Calculated properties

1. reactant complex of the gas-phase ligand exchange Ru(dmpd)2 + AlH3 → RuH(dmpd) + AlH2(dmpd), singlet; dmpd: 2,4-dimethylpentadienyl: ωB97X-D3(BJ) Al-C distance (bond that the reaction forms) 2.59 Å, Al-C Mayer bond order (bond that the reaction forms) 0.25
2. LaF3 surface with (0001) orientation, reaction La* + 3 F* + 3 Hacac(g) → La vacancy + La(acac)3(g) + 3 HF(g) at a top La atom (originally bonded to 9 F), periodic surface cell, 1.33 nm² in area: r2SCAN+rVV10 (remark: this method missed its lab check on which materials etch) overall reaction energy per atom removed 5.66 eV
3. rutile TiO2 supercell (16 formula units) containing 2 interstitial H plus 1 Ca substituting for Ti, most stable configuration found, fully relaxed cell, P1 symmetry: GGA-PBEsol (remark: not checked against measurements; the rutile cell can't hold a distortion that may lower it) lowest zone-center optical phonon (50-atom cell, no LO-TO splitting) 66 cm-1, highest zone-center optical phonon (50-atom cell, no LO-TO splitting) 3258 cm-1
4. CuAu-ordered GaAlAs2 (space group P-4m2), P on As's site, an ordered alloy: HSE only stable charge 0.00 e